polar o-HfO₂ with 12.5% of the cations replaced by B and 3.12% of the O sites left vacant as compensation, fully relaxed, one Hf₂₈B₄O₆₂ special quasirandom structure (SQS), single-domain, x_1 along the long axis and x_3 along P, with P referenced to fluorite / r²SCAN (remark: not checked against measurements) / elastic stiffness C44 66 GPa / elastic stiffness C55 61 GPa / elastic stiffness C66 71 GPa
orthorhombic Pca2₁ Hf₀.₅Zr₀.₅O₂, (101) film with εxx = εyy = +3% in the film plane, one quasirandom Hf₁₆Zr₁₆O₆₄ supercell, monodomain, index 1 for the long axis, index 3 for the polarization direction relative to fluorite / r²SCAN (remark: not checked against measurements) / elastic stiffness C44 74 GPa / elastic stiffness C55 -20 GPa / elastic stiffness C66 87 GPa
polar o-ZrO₂ with 3.12% of the cations replaced by Sr and 1.56% of the O sites left vacant as compensation, (001) film with εxx = εyy = -2% in the film plane, one quasirandom Zr₃₁SrO₆₃ supercell, monodomain, index 1 for the long axis, index 3 for the polarization direction relative to fluorite / r²SCAN (remark: not checked against measurements) / elastic stiffness C44 87 GPa / elastic stiffness C55 88 GPa / elastic stiffness C66 126 GPa
polar orthorhombic (Pca21) ZrO2 with La on 6.25% of the cation sites, compensating vacancies on 1.56% of the O sites and uncompensated vacancies on 1.56% of the O sites, stress-free, one quasi-random Zr30La2O62 cell, single domain, axis 1 the long one and 3 along the polarization as counted from fluorite / r2SCAN+rVV10 (remark: not checked against measurements; the gap is narrow, which makes responses unsure) / elastic stiffness C44 83 GPa / elastic stiffness C55 77 GPa / elastic stiffness C66 106 GPa